Si(100)-(2×1) with every dimer capped by one OH and one H, the OH groups aligned on one side of the row, O atom (in a molecule with no bond to the surface; bonded to H and C; donating an H bond to O) of intact adsorbed CF3COOH, θ = 0.85 nm⁻²
functional: r2SCAN ΔSCF on r2SCAN+rVV10 geometries
remark: not checked against measurements; the surface is metastable, as it has a lower form; at best metastable, as a reacted form is lower
initial-state O 1s core-level shift vs. O bonded to H and C in gas-phase CF3COOH: -0.79 eV

HfZrO4 (Pc), Sc on Hf's site next to Ta on Hf's site, polar orthorhombic phase, Hf and Zr in alternate (001) planes, charge -1, spin 1/2, about C1 symmetry, nucleus: Ta with 7 O at 2.04 to 2.28 Å, part of the defect and with the most spin
functional: PBEsol on HSE06 geometries
Voronoi spin population of the atom: 0.541 electrons